{"formula": "Ni3Sn-type La3Al (0001) surface", "sg": "P63/mmc, hexagonal", "case": "5.4-Å-thick slab", "xc": "LDA", "remark": "doubtful: it includes the strain energy of another functional's geometry", "surface energy γ [J m⁻²]": 0.93}
{"formula": "monoclinic Cs2Zn2STe2 (110) surface", "sg": "C2/m, monoclinic", "case": "8.2-Å-thick slab", "xc": "HSEsol", "remark": "doubtful: it includes the strain energy of another functional's geometry", "surface energy γ [J m⁻²]": 0.21}
{"formula": "hexagonal Ca3Bi2Sb (10-10) surface", "sg": "P63/mcm, hexagonal", "case": "14.3-Å-thick slab", "xc": "HSE12", "remark": "doubtful: it includes the strain energy of another functional's geometry", "surface energy γ [J m⁻²]": 0.62}
{"formula": "scheelite-type yttrium orthovanadate (101) surface", "case": "13.7-Å-thick slab", "xc": "PET-OMat-S (machine-learned potential)", "surface energy γ [J m⁻²]": 0.87}
{"formula": "CdO", "sg": "I4/m", "case": "(110) surface, 12.8 Å film", "xc": "r²SCAN", "surface energy γ [J m⁻²]": 0.48, "measured": "CdO (Fm-3m): mean surface energy 0.5 J/m² (rough surface enthalpy from heat of dissolution of powder, heat of solution calorimetry)"}
{"formula": "rhombohedral Pt2Sn5 (10-11) surface", "sg": "R-3m, rhombohedral", "case": "7.8-Å-thick slab", "xc": "r²SCAN", "surface energy γ [J m⁻²]": 0.52}
{"formula": "rhombohedral MnPtF6 (10-10) surface", "sg": "R-3, rhombohedral", "case": "4.5-Å-thick slab", "xc": "r²SCAN", "remark": "not the ground state", "surface energy γ [J m⁻²]": 0.39}
{"formula": "Fe2CoPd3", "sg": "P4/mmm", "case": "(110) surface, 11.2 Å film", "xc": "EAM (force field)", "surface energy γ [J m⁻²]": 1.73}
{"formula": "rhombohedral K4ZnSb2 (11-20) surface", "sg": "R-3m, rhombohedral", "case": "8.9-Å-thick slab", "xc": "r²SCAN+rVV10", "surface energy γ [J m⁻²]": 0.35}
{"formula": "rhombohedral Sc4RhInGa2 (11-20) surface", "sg": "R-3m, rhombohedral", "case": "7.1-Å-thick slab", "xc": "r²SCAN+rVV10+SOC", "remark": "doubtful: it includes the strain energy of another functional's geometry", "surface energy γ [J m⁻²]": 1.35}
{"formula": "tetragonal WPd4 (001) surface", "sg": "I4/m, tetragonal", "case": "3.8-Å-thick slab", "xc": "r²SCAN+SOC", "remark": "doubtful: it includes the strain energy of another functional's geometry", "surface energy γ [J m⁻²]": 2.05}
{"formula": "KRuO3", "sg": "R-3m", "case": "(10-11) surface, 13.4 Å film", "xc": "SevenNet-l3i5 (machine-learned potential)", "surface energy γ [J m⁻²]": 0.23}
{"formula": "CoCu2Al", "sg": "C2/m", "case": "(010) surface, 6.7 Å film", "xc": "r²SCAN", "surface energy γ [J m⁻²]": 2.00}
{"formula": "rhombohedral BaSrPBr (11-20) surface", "sg": "R3m, rhombohedral", "case": "6.8-Å-thick slab", "xc": "r²SCAN", "surface energy γ [J m⁻²]": 0.70}
{"formula": "monoclinic AgTl2CrCl6 (010) surface", "sg": "C2/m, monoclinic", "case": "6.9-Å-thick slab", "xc": "PET-OMat-S (machine-learned potential)", "surface energy γ [J m⁻²]": 0.14}
{"formula": "orthorhombic BaH2TeO2F4 (100) surface", "sg": "Pmn21, orthorhombic", "case": "4.1-Å-thick slab", "xc": "SevenNet-0 (machine-learned potential)", "surface energy γ [J m⁻²]": 0.23}
{"formula": "CaMgIn", "sg": "Pnma", "case": "(100) surface, 7.7 Å film", "xc": "SCAN+rVV10", "remark": "doubtful: it includes the strain energy of another functional's geometry", "surface energy γ [J m⁻²]": 0.92}
{"formula": "hexagonal FePt3 (10-10) surface", "sg": "P63/mmc, hexagonal", "case": "9.5-Å-thick slab", "xc": "r²SCAN", "surface energy γ [J m⁻²]": 1.84}
{"formula": "tetragonal LaRuPdSi2 (100) surface", "sg": "I-4m2, tetragonal", "case": "12.3-Å-thick slab", "xc": "r²SCAN", "surface energy γ [J m⁻²]": 1.60}
{"formula": "monoclinic Sr5CaO6 (010) surface", "sg": "C2/m, monoclinic", "case": "10.8-Å-thick slab", "xc": "MACE-MPA-0 (machine-learned potential)", "surface energy γ [J m⁻²]": 1.08}
{"formula": "monoclinic ordered CaGa1.5Al0.5 (010) surface", "sg": "Cm, monoclinic", "case": "6.7-Å-thick slab", "xc": "r²SCAN+D3(BJ)", "surface energy γ [J m⁻²]": 1.12}
{"formula": "orthorhombic Zr6Ru5Pd (001) surface", "sg": "Immm, orthorhombic", "case": "20.7-Å-thick slab", "xc": "PET-MAD-S 1.6 (machine-learned potential)", "surface energy γ [J m⁻²]": 2.22}
{"formula": "tetragonal Sc5ZrIn4 (110) surface", "sg": "P4/mmm, tetragonal", "case": "7.0-Å-thick slab", "xc": "vdW-DF3-opt1", "remark": "doubtful: it includes the strain energy of another functional's geometry", "surface energy γ [J m⁻²]": 1.27}
{"formula": "orthorhombic ZrAu3 (100) surface", "sg": "Pmmn, orthorhombic", "case": "9.6-Å-thick slab", "xc": "HISS+SOC", "remark": "doubtful: it includes the strain energy of another functional's geometry", "surface energy γ [J m⁻²]": 1.53}